Computed values

1. Hf<sub>2</sub>RuAl<sub>3</sub> (space group P6<sub>3</sub>/mmc), (10-10) slab, 9.0 Å thick film: BEEF-vdW theoretical energy band gap 0.0 eV